DFT results

| Crystal | Symmetry | Method | Result |
|---|---|---|---|
| SrMgZn₂Ga | Imm2, #44 | r2SCAN meta-GGA | imaginary part of the interband dielectric function at 3 eV 9.7; imaginary part of the interband dielectric function at 5 eV 3.6 |
| Ba₂Mg₄GeSi₃ | P4̄m2, #115 | r2SCAN meta-GGA | imaginary part of the interband dielectric function at 0.5 eV 22; imaginary part of the interband dielectric function at 0.75 eV 9.6; imaginary part of the interband dielectric function at 1 eV 6.4; imaginary part of the interband dielectric function at 1.25 eV 5.4; imaginary part of the interband dielectric function at 1.5 eV 5.9; imaginary part of the interband dielectric function at 2 eV 9.9 |
| Y₂Sc₃Ru₂ | C2/m, #12 | r2SCAN meta-GGA | imaginary part of the interband dielectric function at 0.5 eV 62; imaginary part of the interband dielectric function at 0.75 eV 44; imaginary part of the interband dielectric function at 1 eV 33; imaginary part of the interband dielectric function at 1.25 eV 26; imaginary part of the interband dielectric function at 1.5 eV 22; imaginary part of the interband dielectric function at 2 eV 21 |
| BaSr2In4 | Immm | r2SCAN meta-GGA | imaginary part of the interband dielectric function at 0.5 eV 14; imaginary part of the interband dielectric function at 0.75 eV 13; imaginary part of the interband dielectric function at 1 eV 17; imaginary part of the interband dielectric function at 1.25 eV 19; imaginary part of the interband dielectric function at 1.5 eV 21; imaginary part of the interband dielectric function at 2 eV 20 |
| TaCo4Au | F-43m | r2SCAN meta-GGA | imaginary part of the interband dielectric function at 3 eV 18; imaginary part of the interband dielectric function at 5 eV 9.2 |
| TaMo₅ | Cmmm, #65 | r2SCAN meta-GGA | imaginary part of the interband dielectric function at 3 eV 22; imaginary part of the interband dielectric function at 5 eV 20 |
| Mg₅Pd₆Sb | Cmmm, #65 | r2SCAN meta-GGA | imaginary part of the interband dielectric function at 3 eV 8.4; imaginary part of the interband dielectric function at 5 eV 5.4 |
| SrTaRh₂ | P4/mmm, #123 | r2SCAN meta-GGA | imaginary part of the interband dielectric function at 3 eV 13; imaginary part of the interband dielectric function at 5 eV 11 |
| Ta₂WMo₆ | C2/m, #12 | r2SCAN meta-GGA | imaginary part of the interband dielectric function at 0.5 eV 49; imaginary part of the interband dielectric function at 0.75 eV 31; imaginary part of the interband dielectric function at 1 eV 37; imaginary part of the interband dielectric function at 1.25 eV 35; imaginary part of the interband dielectric function at 1.5 eV 33; imaginary part of the interband dielectric function at 2 eV 28 |
| RhPt2Cu8 | C2/m | r2SCAN meta-GGA | imaginary part of the interband dielectric function at 3 eV 11; imaginary part of the interband dielectric function at 5 eV 5.2 |
| Cu5Au2Al2 | C2/m | r2SCAN meta-GGA | imaginary part of the interband dielectric function at 3 eV 7.2; imaginary part of the interband dielectric function at 5 eV 5.6 |
| Sc₃Ag₂Ga₃ | Cmcm, #63 | r2SCAN meta-GGA | imaginary part of the interband dielectric function at 0.5 eV 85; imaginary part of the interband dielectric function at 0.75 eV 50; imaginary part of the interband dielectric function at 1 eV 29; imaginary part of the interband dielectric function at 1.25 eV 25; imaginary part of the interband dielectric function at 1.5 eV 21; imaginary part of the interband dielectric function at 2 eV 14 |